r2SCAN meta-GGA gives In2SiTe6 in C2/c a D_calc of 4.75 g/cm^3, an energy relative to the most stable decomposition products of 96 meV/atom and an E_coh per atom of 2.77 eV per atom.
r²SCAN+rVV10 predicts that MgCrO4 in Cmcm has a formation energy from the elements of -2.31 eV per atom. In experiments on MgCrO4 (phase not stated), the formation enthalpy is -318.3 kcal/mol.
r2SCAN meta-GGA predicts that Mg3SeS2 in P-3m1 has a hydrogenic donor binding energy of 24.1 meV, a hydrogenic donor radius of 19.0 Å and a static dielectric constant for point-charge screening of 15.5.
r2SCAN meta-GGA predicts that SmTiO3Cl in C2/m has a D_calc of 5.02 g/cm^3 and an energy relative to the most stable decomposition products of -7 meV/atom.
the study of a defect (r²SCAN+rVV10, against HSE06's band edges) predicts that B incorporated on the C sublattice in MgC20N2F28 in P-1 has a defect formation enthalpy at mid-gap EF under the growth conditions most favourable to the defect of 3.69 eV.
r²SCAN, against HSE06's band edges gives interstitial Li in Pb3TiO5 in P21 a donor ionization energy ΔED from the conduction band edge of 0.73 eV, an acceptor ionization energy of 2.83 eV and a depth of the deepest CTL from the closest band edge of 0.73 eV.
r²SCAN+rVV10 predicts that Ba2Sr2Bi2S in I4/mmm has a magnetization M of 0.00 Bohr magnetons per atom.
r²SCAN+rVV10 gives perovskite-type EuRh3B an elastic shear modulus of 76 GPa and an E-modulus of 200 GPa.
r²SCAN, against HSE06's band edges gives Rh incorporated on the Ge sublattice in Be2GeSiN4 in I-4 a donor ionization energy ΔED from the conduction band edge of 2.45 eV, an acceptor ionization energy of 3.10 eV and a depth of the deepest CTL from the closest band edge of 2.27 eV.
the study of a defect (r²SCAN, against HSE06's band edges) gives Pb on Mg's site in MgZn7O8 in P3m1 a defect formation enthalpy at mid-gap EF under the growth conditions most favourable to the defect of 1.05 eV.
r2SCAN meta-GGA predicts that BaW31 in Fm-3m has a formation energy from the elements of 0.24 eV per atom.
r²SCAN+rVV10 predicts that Tl4SiS4 in Cc has an incompressibility of 23 GPa.
r2SCAN meta-GGA gives Li2ZnSnS4 in Pc a Fröhlich αe of 0.95, a Fröhlich polaron binding energy for electrons of 41.8 meV, an effective mass of the large electron polaron of 0.518 m₀, a Fröhlich hole–LO-phonon coupling constant α of 1.57, a large hole polaron binding energy of 70.3 meV and a high-frequency dielectric constant ε∞ used in the polaron model of 4.64.
r2SCAN meta-GGA gives HeNb10Si6 in P-62m (no spin) a mean atomic volume of 15.5 Å3/atom.
r2SCAN meta-GGA predicts that Hf2Ti3Ga4 in Cmcm has a formation energy from the elements of -0.50 eV per atom.
DFT (PBEsol) gives La2Ag5Al5 in Pmmm a magnetization M of 0.00 Bohr magnetons per atom.
r²SCAN0 gives ZrSnO4 in Cmmm a formation energy from the elements of -2.80 eV per atom.
r2SCAN meta-GGA predicts that a neutral missing N atom in ScZr3N4 in Cmmm has a total magnetic moment difference (cell with one vacancy minus perfect cell) of 0.00 μ_B.
r²SCAN+rVV10 predicts that CON6 in Pnma has a calculated band gap of 3.99 eV.
r2SCAN meta-GGA gives the (112) surface of W2B in I4/mcm a work function φ of 4.20 eV.
HSE06 hybrid DFT gives PdSi64 in P-43m a calculated band gap of 1.12 eV.
r2SCAN meta-GGA gives CsCaFe4P4 in P4/mmm a largest local moment of 2.22 μ_B, a magnetisation μ0M of 0.00 T, an absolute DOS spin polarization at EF of 0.00 % and an E(lowest non-FM order) − E(FM) of -110 meV per magnetic atom.
derived from a search for surface states (r²SCAN+rVV10) predicts that wurtz-stannite Cu2MgSiSe4 has a surface-to-bulk band gap ratio (semilocal DFT) of 100 %.
r2SCAN meta-GGA gives the (110) surface of Ba2GeAs2 in P21/c an E_surf of 0.52 J/m².
r²SCAN, against HSE06's band edges predicts that an interstitial S atom in Bi12SnO20 in I23 has a donor ionization energy ΔED from the conduction band edge of 1.55 eV, an acceptor ionization energy of 2.13 eV and a depth of the deepest CTL from the closest band edge of 1.55 eV.
r2SCAN meta-GGA gives the (101) surface of Ag2CuPS4 in I-4 an E_surf of 0.31 J/m².
HSE06 hybrid DFT gives Ca3Ga2Si3O12 garnet a calculated band gap of 6.51 eV.
r²SCAN, against HSE06's band edges gives Ti incorporated on the P sublattice in MgP2 in Pna2_1 a donor ionization energy ΔED from the conduction band edge of 1.70 eV, an acceptor ionization energy of 1.63 eV, a depth of the deepest CTL from the closest band edge of 0.42 eV, a defect emission peak energy of 1.50 eV and a classical carrier capture barrier ΔEb of 2.50 eV.
r2SCAN meta-GGA gives the (010) facet of Ta3Nb2B6 in Cmmm an E_surf of 3.66 J/m².
r²SCAN+rVV10 predicts that monoclinic FeAsO4 in P21/c has a lowest Γ-point optical vibrational wavenumber of 82 cm-1.
B3LYP gives BaSrBiInO6 in F-43m a calculated min. direct gap of 1.17 eV, a D_calc of 7.05 g/cm^3 and an energy relative to the most stable decomposition products of 52 meV/atom.
r2SCAN meta-GGA predicts that the (110) facet of Zr3BiN in Pm-3m has an E_surf of 1.13 J/m².